Calculated properties

When Al2SeS (space group P-6m2) (+1.5% biaxial strain in the (0001) plane) is calculated with revPBE+D3(BJ), the volume is 22.3 Å³ per atom.